GaN(0001) at θ(F) = 0.75 ML with respect to top-layer Ga, with 7.6 × 10¹⁴ HF cm⁻² adsorbed, surface area of 1.05 nm² per cell by r²SCAN+rVV10 (remark: a rebuilt layer, which a real surface needn't reach; from a provisional projection; the polar slab has an unscreened field) => mean ICOHP of the intact back bonds to Ga before the modification (surface N bonded to 1 H of the added atoms) -5.91 eV, mean ICOHP of the intact back bonds to Ga after the modification (surface N bonded to 1 H of the added atoms) -5.59 eV